Calculated properties

- Zn-doped Σ13 (431)[$\bar{1}$11] symmetric tilt grain boundary in fcc Cu, Cu substitutional site, 3.1 Å off the boundary plane, 1 solute/0.98 nm²: r2SCAN (remark: this method missed its lab check) energy of the segregated solute minus that of the solute on a substitutional site in bulk Cu -0.06 eV
- TaN (P$\bar{6}$m2, No. 187), V_N–Ar complex, argon with 6 Ta and 8 N in its coordination shell: RPBE on rescaled r2SCAN geometries (remark: not checked against measurements; the small cell strains the interstitial, raising its energy; a lower, broken-up form of the interstitial isn't counted) vacancy trapping energy of interstitial argon neglecting zero-point energy (positive when trapping is favorable) 7.02 eV, trapping energy of interstitial argon at the vacancy (positive if trapping is favourable, including r2SCAN zero-point energy) 7.02 eV
- H$_2$* dissociation to 2 H* on Ru(10$\bar{1}$5) + 1.8 dmpd/nm², 1.69 nm² cell, dmpd: 2,4-dimethylpentadienyl: harmonic transition-state theory on optB88-vdW//rev-vdW-DF2 (remark: the same calculation in rev-vdW-DF2 missed its lab check on clean surfaces' barriers; any barrier to entering the layer is left out) common logarithm of the reaction probability per surface collision from the gas phase at 300 °C, layer blocking not included 0.0
- Zn2SnO4 (P4122) with Ce on 3.12% of the Zn sites (7.7×10²⁰ cm⁻³), periodic array of neutral dopants, site beside 4 O, at the undoped r2SCAN lattice, no spin-orbit coupling: LAK on r2SCAN geometries (remark: not checked against measurements; the relaxation didn't fully converge) mean energy of the third-lowest majority-spin Ce f level in the conduction band (above the valence band edge) 4.91 eV, bottom of the third-lowest majority-spin Ce f level in the conduction band (above the valence band edge) 4.78 eV, top of the third-lowest majority-spin Ce f level in the conduction band (above the valence band edge) 4.99 eV, filling of the third-lowest majority-spin Ce f level in the conduction band 0.0 %, share on Ce of the third-lowest majority-spin Ce f level in the conduction band 75 %
- Zr$_2$Al$_2$O$_7$ with an amorphous structure, reaction Zr-O + HCl → Zr-Cl + H-O of one molecule with one Zr-O bond, lowest among the bonds of this kind examined: r2SCAN+rVV10 (remark: this method missed its lab check on reaction energies; a learned potential made the glass; the search is unsure in glasses with a metal; the attacked bond doesn't fully break) product-state energy with the free molecule plus empty glass as the zero of energy (negative = more stable) -0.32 eV
- C$_2$H$_2$ precursor or reactant on an unpassivated monoclinic HfO$_2$($\bar{1}$11) surface, molecular adsorption, coverage 0.76 nm⁻²: ωB97M-V//r2SCAN+rVV10 adsorption energy, negative when adsorption is favourable -1.18 eV
- amorphous indium gallium zinc oxide with an atomic ratio of In:Ga:Zn = 2:3:1, Ga atom (bonded to 4 O; to 5 O without the defect; 3.90 Å from the defect) at an O vacancy holding one H (charge +1; as H on metal; the missing O was bonded to 1 In, 1 Ga and 2 Zn; nearest metals Zn at 1.9 Å, Zn at 2.0 Å, Ga at 2.1 Å, In at 2.4 Å and In at 3.3 Å): LAK on r2SCAN geometries (remark: such values missed their lab check; a learned potential made the glass) nuclear quadrupole coupling constant C_Q of ⁷¹Ga -5.4 MHz
- wurtzite GaN (P6$_3$mc, No. 186), iron–indium complex (Fe$_{\mathrm{Ga}}$–In$_{\mathrm{Ga}}$), charge +1, spin 2, about Cs symmetry, nucleus: Ga with 4 N at 1.93 to 1.96 Å, 3.24 Å from the atom with the most spin, mean of 2 alike: HSE06 (remark: the isotropic part lacks core polarization) Fermi contact term for ⁶⁹Ga 12.6 MHz, Ga-69 dipolar hyperfine constant A$_{dip}$ (A∥ = A$_{iso}$ + 2A_dip) 1.79 MHz
- the gas-phase dissociative electron attachment e⁻ + Co(acac)(C4H6) → Co(C4H6) + acac⁻, acac: acetylacetonato, ligand: butadiene: PBE0-D3(BJ)//ωB97X-D3(BJ) (remark: not checked against measurements; a ground state's spin is unsure) thermochemical onset at 0 K 1.59 eV
- beta-Ga$_2$O$_3$ (C2/m, No. 12), silver at the gallium position, charge -1, spin 1/2, on the Ga site with 6 O at a mean 2.00 Å, about C1 symmetry, nucleus: Ag with 6 O at 2.08 to 2.41 Å, part of the defect and with the most spin: DD-PBE0 on HSE06 geometries spin density integrated over the atom's Voronoi cell 0.566 electrons
- dissociation of adsorbed CH$_2$CH(O)CCH into adsorbed CHCCH(CH)O and H on Ir(100): optB88-vdW//rev-vdW-DF2 (remark: not checked against measurements) energy of reaction with all species adsorbed separately -0.11 eV
- InP (F$\bar{4}$3m, No. 216), lattice P atom given an initial recoil energy, primary knock-on atom with 4 bonds to In, directed along [-0.2 -1 -0.57], 29° from head-on with a bonded neighbor, aimed 1.2 Å wide of the In atom 2.2 Å ahead, 144-atom system at 0 K: r2SCAN molecular dynamics (remark: not checked against measurements; from the kinematics of one head-on collision with a free atom) threshold Xe ion energy for any lasting displacement damage 22.2 eV, E$_{min}$ of electrons to transfer E$_d$ (any surviving defect) 166 keV
- Pd_1 on clean RuAl(110): RPBE (remark: the same calculation in r2SCAN+rVV10 missed its lab check on barriers) ΔE$_{hop}$, easy direction 0.422 eV
- amorphous InGaZnO$_4$ with a low mass density of 5.53 g cm⁻³, In atom (bonded to 5 O; 2.81 Å from the defect) at an O vacancy with one H 3.2 Å away (charge -1; as H on metal; the missing O was bonded to 3 In and 1 Ga; the metals nearest to the vacant site are Zn at 1.4 Å, In at 1.8 Å, In at 2.3 Å, Ga at 3.0 Å and Ga at 3.5 Å): LAK on r2SCAN geometries (remark: such values missed their lab check, which had only other elements; a learned potential made the glass; metals trap two of the electrons, and in HSE06 such forms are almost never as stable as charge +1; includes a lasting rearrangement of the glass; the sign means little, as η is near 1) ¹¹⁵In C_Q -194 MHz
- zinc-blende Si$_{0.5}$Ge$_{0.5}$, zinc at the silicon position, ordered alloy, total magnetic moment 1 μB for q = -1 and 0 μB for q = -2: HSE06 (remark: such energies were too low in their lab check) photon energy of vertical emission on electron capture at charge -1, if radiative 0.56 eV, vertical valence-band-to-defect transition energy, initial charge -1 0.53 eV
- indium gallium oxide (amorphous, 1 In per 2 Ga), O atom (bonded to 2 In and 1 Ga; 1.64 Å from the defect) at an O vacancy holding two H (charge +2; as one H on metal and a hydroxyl; the missing O was bonded to 1 In and 2 Ga; nearest metals Ga at 1.9 Å, In at 2.2 Å, Ga at 2.5 Å, Ga at 2.8 Å and Ga at 3.6 Å): LAK on r2SCAN geometries (remark: such values missed their lab check; a learned potential made the glass) nuclear quadrupole coupling constant C_Q of ¹⁷O -3.11 MHz
- cubic La$_2$O$_3$ (Ia$\bar{3}$, No. 206), tin at the lanthanum position, Wyckoff 8a site, 6-fold coordinated by O, mean neighbour distance 2.45 Å: HSE06 nearest-neighbour Sn–O distance, charge state +1 2.15 Å, Δr(Sn) from the lattice site, q = +1 0.00 Å, nearest-neighbour Sn–O distance, charge state -1 2.16 Å, Δr(Sn) from the lattice site, q = -1 0.36 Å, nearest-neighbour Sn–O distance, charge state -3 2.46 Å, Δr(Sn) from the lattice site, q = -3 0.85 Å
- α-cristobalite SiO2(101) with 4.9 single silanols per nm², band of the O-H stretch of hydrogen-bonded OH bonded to Si (one mode per cell) at the reacting site after the step O-SiMe3* + InMe3 → O-InMe2* + SiMe4 (earlier: SiMe3(NMe2) binds at O-H and loses NMe2 as HNMe2), 1.6 nm² cell: r2SCAN+rVV10 (remark: not checked against measurements; the product may have lower forms) per-cell infrared absorption intensity for light polarized normal to the surface 5.9 km/mol
- PdSi (Pnma), free-standing 1.38 nm thick (010) film, 8 atomic layers, 300 K, current along [100]: PBEsol + non-self-consistent spin-orbit coupling on rescaled r2SCAN geometries (remark: not checked against measurements) ballistic conductance normalised to width 8.84 G₀/nm, conductance per unit cross-section in the ballistic limit 0.499 ×10¹⁵ S/m², ballistic conductance per area normalized to the bulk value 0.831, bulk-normalized conductivity (CRTA, same τ as bulk) 0.515
- short-circuited Ru(0001)/ZrO$_2$(111)/Ru(0001) capacitor with a polar Pca2_1 film, 6 cation planes thick, hcp Ru strained to fit the film, abrupt single-domain model, polarization counted from cubic fluorite, with 1/2 O added for each outermost cation at its top interface: PBEsol with a finer k-mesh on r2SCAN+rVV10 geometries (remark: not checked against measurements) energy difference between polarization states (up minus down) -0.52 J m⁻²
- cubic Sc$_2$O$_3$ (Ia$\bar{3}$, No. 206), aluminum–vacancy complex (Al$_{\mathrm{Sc}}$–V$_{\mathrm{O}}$), ground-state structure at each charge state q: r2SCAN (remark: the supercell may bias an open shell's anisotropy; not checked against measurements) lowest principal value of the elastic dipole tensor for q = +1, E$_F$ = E$_{VBM}$ (positive = expansive) -10.8 eV, intermediate principal value of the elastic dipole tensor (positive = expansive) for charge state +1, Fermi level at the VBM -7.9 eV, P$_{max}$(q = +1, E$_F$ = E$_{VBM}$), largest eigenvalue of the elastic dipole tensor (positive = expansion) -5.3 eV
- gallium zinc oxide (amorphous, 1 Ga per 5 Zn), O atom (bonded to 1 Ga and 3 Zn; to 1 Ga and 2 Zn without the defect; 3.49 Å from the defect) at interstitial H (charge -1; as a hydroxyl; nearest metals Zn at 2.4 Å, Zn at 2.5 Å, Zn at 2.5 Å, Zn at 2.6 Å and Ga at 2.8 Å): HSE06 on r2SCAN geometries (remark: such values missed their lab check; a learned potential made the glass; metals trap two of the electrons, and in HSE06 such forms are almost never as stable as charge +1; includes a lasting rearrangement of the glass) nuclear quadrupole coupling constant C_Q of ¹⁷O -2.07 MHz
- gas-phase oxidative addition Rh(EtCp)(CO) + PH3 → RhH(EtCp)(PH2)(CO): ωB97X-D3(BJ) r(P···H) in the product (cleaved bond) 2.54 Å, Mayer bond order of the broken P-H bond in the product 0.06, distance between the newly bonded Rh and P atoms in the product 2.33 Å, Mayer bond order between the newly bonded Rh and P atoms in the product 0.94, distance between the newly bonded Rh and H atoms in the product 1.55 Å, Mayer bond order between the newly bonded Rh and H atoms in the product 0.83
- 3C-SiC (F$\bar{4}$3m, No. 216), vanadium at the silicon position, 3C polytype, charge -1, spin 1, about Td symmetry, nucleus: Si with 4 C at 1.85 to 1.90 Å, 3.09 Å from the atom with the most spin, mean of 12 alike: HSE06 spin density integrated over the atom's Voronoi cell 0.009 electrons, spin-up minus spin-down s occupation in the atom's PAW sphere 0.003 electrons, p-projected spin magnetization within the atom's PAW sphere 0.004 electrons
- (CH3)2NNH2* dissociation to CH3N(CH2)NH2* and H* on the Rh(111) surface with 1.9 preadsorbed EtCp ligands per nm², cell cross-section 1.57 nm^2: optB88-vdW//rev-vdW-DF2 (remark: the same calculation in rev-vdW-DF2 missed its lab check on clean surfaces' barriers) activation energy from the adsorbed reactant 0.82 eV
- adsorbate-free CoSi$_2$(111) cut to expose an intact Si-Co-Si sandwich layer, surface Si atom (bonded to 3 Co and 2 Si, and to I and Hf of the adsorbate; level with the adsorbate-free surface's top heavy atom; one of 2 alike) beside intact adsorbed HfI4, surface concentration Γ = 0.91 nm⁻²: RPBE ΔSCF on r2SCAN+rVV10 geometries (remark: its lab check passed, but had no case like this; at best metastable, as a reacted form is lower) binding energy of the Si 2p3/2 photoemission line (zero at the Fermi level, calibrated using one measured line) 99.17 eV, Si 2p3/2 CLS relative to the substrate component -0.32 eV
- subsurface interstitial H under the Pd(100) surface, 1.6 H atoms/nm², most stable site 2.15 to 4.3 Å deep: r2SCAN+rVV10 on rescaled rev-vdW-DF2 geometries energy change per hydrogen atom absorbed from H$_2$ gas (negative if energy is released) -0.09 eV
- Si(100)-(2×1), with one H on each dimer atom, etch step (*Si)2(*SiH)Si• + IF5(g) → (*Si)2(*SiH)SiF + IF4(g) (the dangling bond taking F from IF5), 1.18 nm² cell: transition-state theory on RPBE//r2SCAN+rVV10 (remark: r2SCAN+rVV10 missed its lab check on barriers; semilocal DFT tends to lower or remove radicals' barriers) base-10 logarithm of the reaction rate in s⁻¹ per unoccupied site, starting from the gaseous reactant at 1 Torr and 25 °C 1.1, base-10 logarithm of the reaction rate in s⁻¹ per unoccupied site, starting from the gaseous reactant at 1 Torr and 250 °C 1.6, base-10 logarithm of the reaction rate in s⁻¹ per unoccupied site, starting from the gaseous reactant at 1 Torr and 600 °C 2.1
- AlP (F-43m) with 6.25% of the P atoms replaced by Se (1.5×10²¹ cm⁻³), periodic dopants in charge state q = 0, undoped lattice parameters from r2SCAN, w/o SOC: HSE06 on r2SCAN geometries (remark: not checked against measurements) free-electron-to-donor ratio n/N$_D$ 1, computed E$_g$ (undoped host) 2.284 eV
- Os_1 on W(110): PBEsol (remark: the same calculation in r2SCAN+rVV10 missed its lab check on metal adatoms) adatom binding energy relative to the free atom (negative = bound) -8.724 eV
- InSb (F-43m) with Cd on 3.12% of the In sites (4.5×10²⁰ cm⁻³), periodic array of neutral dopants, at the undoped r2SCAN+rVV10 lattice, no spin-orbit coupling: r2SCAN (remark: the same calculation in HSE06 missed its lab check) computed shift in bandgap energy from the undoped to the doped crystal (host-like band edges) 0.005 eV
- sphalerite-type CdTe, arsenic–chlorine complex (As$_{\mathrm{Te}}$–Cl$_{\mathrm{Te}}$), charge 0, Cs symmetry, atom: the defect's Cl, with 3 Cd as neighbours: PBEsol at r2SCAN's lattice (remark: the structure may be metastable in r2SCAN) highest local vibrational mode (LVM) frequency with only this atom allowed to move (64-site supercell, single-k-point sampling) 121 cm-1